{"compound": "Pd3Sb", "space_group": "I4/mmm", "method": "r2SCAN", "volume [Å³/atom]": 16.3}
{"compound": "TbO₂H₂Cl", "space_group": "P2₁/m", "method": "r2SCAN shifted to the HSE06 gap", "refractive index at 589 nm (nearly perpendicular to the bc plane)": 1.79, "refractive index at 589 nm (along b)": 1.84, "refractive index at 589 nm (at 6° from c)": 1.84}
{"compound": "MnNaP", "space_group": "P4/nmm", "method": "r2SCAN with spin–orbit coupling", "magnetic anisotropy constant [MJ/m³]": 0.42, "magnetic anisotropy energy [meV per magnetic atom]": 0.15}
{"compound": "C₁₂H₁₂CoN₄O₄", "space_group": "C2/c", "method": "HSE06", "computed least direct gap [eV]": 3.58}